Y2MgPd2 (space group Immm) by r2SCAN -> density of states at the Fermi level 0.62 per eV per atom
Na2TlSbF6 (space group R3) by r2SCAN -> ΔE(VB1–VB2) 0.54 eV
ErYCu2O4 (space group P-3m1) by r2SCAN -> m_e* 0.81 m₀
CsNa2CuCl4 (space group Cmcm) by r²SCAN+rVV10 -> electron effective mass m_e* along the a direction 0.37 m₀, c-axis electron effective mass 0.45 m₀, electron effective mass along b 0.45 m₀